Within DFT-r2SCAN, a carbon interstitial defect next to a hydrogen interstitial defect in Si (in its lowest form at each charge) (remark: one charge would lose its carrier to a band) is found to have a transition level ε(0/-1) measured from the VBM of 0.80 eV, a pressure coefficient of ε(0/-1) − EV of -21 meV/GPa and a rate of change with pressure of EC − ET for the (0/-1) level of 3 meV/GPa. Within DFT-PBEsol, rutile-phase TiO2 doped substitutionally with 1 Ga in place of Ti and interstitially with 1 H per 16 formula units (lowest arrangement found, stress-free, space group P1, the ideal rutile cell's axes a ≤ b) (remark: not checked against measurements; the rutile cell can't hold a distortion that may lower it; the cell is polar, so this may be a frozen ferroelectric's response; undoped rutile TiO2 comes out much too soft; includes local shifts around the defects) is found to have a formal-charge ionic polarization of 3.0 μC/cm2. A C atom (in C4F5; bonded to 2 C and F; C-C 1.35 to 1.43 Å, C-F 1.36 Å) of reacted hexafluorobutadiene (split into C4F5 (on N) and F (on Si)) on amorphous Si3N4 surface with 4.3 NH2 and 4.3 NH groups per nm² (coverage 0.86 per nm²) was studied in r²SCAN ΔSCF on r²SCAN+rVV10 geometries (remark: its lab check passed, but had no case like this; one small patch, and a learned potential made the glass; the surface is metastable, as it has a lower form; other products may be lower), where its C 1s core ionization energy (relative to the vacuum level of the surface with no adsorbate, calibrated using one experimental peak) equals 290.53 eV. Within rev-vdW-DF2, Al(N(CH3)2)2* + RuCl4* → Al(N(CH3)2)2Cl* + RuCl3* on the Al-terminated RuAl(100) surface (remark: this method missed its lab check; close to its periodic image, so may depend on the cell's size) is found to have an Ea relative to separately adsorbed reactants of 0.09 eV. CH2N adsorbed on Si-terminated ZrSi2(021) (axes c < a < b) was studied in rev-vdW-DF2 (remark: this method missed its lab check), where its formation energy (gas-phase references: CH4, NH3, H2) equals 0.62 eV. Within RPBE + a wind-force scattering model, the exchange of a host Si atom with a neighboring Si vacancy in Pt2Si (space group I4/mmm) (3.95 Å jump with fractional vector -1, 0, 0) (remark: the same calculation in r2SCAN missed its lab check; its sign is often wrong in transition metals; the jump passes through an intermediate minimum) is found to have a K (= Z*w·ρ, j ∥ jump direction, negative along the electron flow) of -84 μΩ cm. Within ωB97M-V/SMD//B3LYP-D4, the Ge–Si bond-breaking step in the wet etching of SiGe (modeled by the GeH2(SiH3)-SiH3 cluster) by aqueous HF with HCl (3 further explicit waters, etchant at 1 mol/L, its parts already together, direct path with no adduct) (remark: this method missed its lab check) is found to have an E_elec(RC) rel. to isolated reactants of -22.0 kJ mol⁻¹, an electronic energy of the transition state relative to the separated reactants (Ge-F forms, Ge-Si breaks and 3 H transfers) of 133.0 kJ/mol and a ΔE_elec of the product complex vs. separated reactants of -37.0 kJ mol⁻¹. Within r²SCAN+rVV10, aminated monoclinic HfO2(001), with 3.8 bridging NH2 and 3.8 bridging OH per nm², after adsorbing 0.9 HF per nm² (1.05 nm² cell) (remark: a rebuilt layer, which a real surface needn't reach; the starting surface has a lower form) is found to have a highest occupied energy level of the slab with respect to vacuum of -4.88 eV and a conduction band minimum of the slab relative to vacuum of -0.72 eV. Within ωB97M-V//ωB97X-D3(BJ), the gas-phase dissociation AlCl(OEt) → AlCl + OEt (remark: not checked against measurements; a structure keeps a stray imaginary mode) is found to have a dissociation energy at 0 K of 2.56 eV. the pre-reactive complex for the protonolysis reaction MoF6 + N2H4 → Mo(NH2NH)F5 + HF in the gas phase (singlet) was studied in ωB97X-D3(BJ), where its ΔS(298 K, 1 bar) relative to separated reactants equals -165.3 J/(mol K) and its sum of Hirshfeld charges on the atoms of the first reactant equals -0.30 e. Within ωB97M-V/C-PCM//B3LYP-D4, Si–N bond cleavage by aqueous HF2⁻ in the silicon nitride cluster model Si(OH)3-N(SiH3)2 (3 further explicit waters, etchant at 1 mol/L, associative path) (remark: this method missed its lab check; ωB97M-V's Si-N barriers are far below those from measured etch rates) is found to have a ΔG‡ at 25 °C (maximum rise in G from the reactants or any prior minimum) of 70.1 kJ mol⁻¹ and a base-10 logarithm of the per-bond Eyring rate in s⁻¹ at 25 °C and an etchant concentration of 1 mol L⁻¹ of 0.5. K migration by the interstitial mechanism in bixbyite In2O3 (space group Ia-3) (path: the lowest for long-range travel, charge +1) was studied in DFT-HSE06 (remark: a rival form or path lies close; not checked against measurements), where its lowest principal component of the activation elastic dipole tensor, transition state minus the orientation average of the ground state (positive if the crystal expands) equals -1.9 eV, its intermediate principal value of the saddle-point elastic dipole tensor relative to the orientation-averaged ground state (positive = expansive) equals 6.2 eV and its ΔP_max, largest principal elastic dipole of the transition state after subtracting the orientation-averaged ground-state dipole (positive for dilatation of the crystal) equals 6.7 eV. Within DFT-PBEsol, the superlattice extrinsic stacking fault on (1 1 1) with displacement vector 1/3[-1 -1 2] on each of two planes in L12 Al3Li (remark: not checked against measurements) is found to have a stacking fault energy of 0.092 J/m². thermal ALD of Mo on Mo(321) using Mo(C6H6)2 and CH3OH (doses: 10 Pa for 2 s then 100 Pa for 10 s, with 5 s purges) was studied in a mean-field microkinetic model on RPBE//rev-vdW-DF2 (worse than guessing on published processes) (remark: this model missed its lab check; every site acts as a step edge in the model; the precursor already loosens a ligand as it lands; the model has no sink for the precursor's carbon, so any that stays limits growth; saturation is unsure, as dense layers rebuild the surface; no growth of Mo, with solid Mo2C favoured; that may be false, as this functional puts deposition too far uphill), where its net Mo deposition per ALD cycle at 100 °C equals 0.00 atoms/nm². Mg3Ni2Ga (space group Fd-3m) (r2SCAN structure) was studied in LAK + Boltzmann transport with a constant relaxation time (remark: the same calculation in r2SCAN missed its lab check on Hall coefficients for a constant mean free path), where its ordinary Hall coefficient for ωcτ ≪ 1 at 295 K (RH < 0 for electrons) equals 0.009 ×10⁻¹⁰ m³/C. the gas-phase dissociative ionization e⁻ + 2-C5F8 → CF3CFCCCF3 + F⁺ + 2 e⁻ (parent molecule: octafluoro-2-pentyne) was studied in r²SCAN-D4//ωB97X-D3(BJ), where its thermodynamic threshold energy at 0 K equals 21.68 eV.